Simulation summary

Calculations on Bi substituting for Cu at the (111) coherent twin boundary in copper (Cu) (space group Fm-3m, no. 225) with r²SCAN (remark: this method missed its lab check) yield a change in fault energy per 1% of sites, estimated for a dilute random solid solution of -4.9 mJ/m². With r²SCAN, we obtain for Ta substituting for Ru at the I2 intrinsic stacking fault on (0001) in ruthenium (Ru) (space group P63/mmc, no. 194) (remark: this method missed its lab check) a change in fault energy per 1% of sites, estimated for a dilute random solid solution of -14.5 mJ/m². With r²SCAN, we obtain for Ge substituting for Zr at the I2 intrinsic stacking fault on (0001) in zirconium (Zr) (space group P63/mmc, no. 194) (remark: this method missed its lab check) a change in fault energy per 1% of sites, estimated for a dilute random solid solution of -21.5 mJ/m². With r2SCAN (VASP), we obtain for Zr substituting for Al at the (111) coherent twin boundary in aluminum (Al) (space group Fm-3m, no. 225) (remark: this method missed its lab check; the reference site may not be converged; no larger than its uncertainty) a change in fault energy per 1% of sites, estimated for a dilute random solid solution of 1.1 mJ/m². With r²SCAN, we obtain for Si substituting for Rh at the (111) coherent twin boundary in rhodium (Rh) (space group Fm-3m, no. 225) (remark: this method missed its lab check) a change in fault energy per 1% of sites, estimated for a dilute random solid solution of -5.2 mJ/m². Calculations on substitutional S on the Ir site at the (111) intrinsic stacking fault in iridium (Ir) (space group Fm-3m, no. 225) with r²SCAN (remark: this method missed its lab check; a lower structure may be missing) yield a change in fault energy per 1% of sites, estimated for a dilute random solid solution of -27.9 mJ/m². With r²SCAN, we obtain for Fe substituting for Ag at the (111) coherent twin boundary in silver (Ag) (space group Fm-3m, no. 225) (remark: this method missed its lab check; an electronic state is unsure) a change in fault energy per 1% of sites, estimated for a dilute random solid solution of 0.7 mJ/m². Calculations on substitutional Si on the Pt site at the (111) intrinsic stacking fault in platinum (Pt) (space group Fm-3m, no. 225) with r²SCAN (remark: this method missed its lab check; a lower structure may be missing; may be too low, as whole planes slid) yield a change in fault energy per 1% of sites, estimated for a dilute random solid solution of -82.0 mJ/m².